Calculated properties

According to r2SCAN meta-GGA, Al1 Cs1 H2 (Cmcm) has a calculated smallest direct gap of 1.037 eV. At the HSE06 hybrid DFT level, the (11-20) surface of LuTeH (P-6m2) (7.7 Å film) shows a calculated smallest direct gap of 2.170 eV.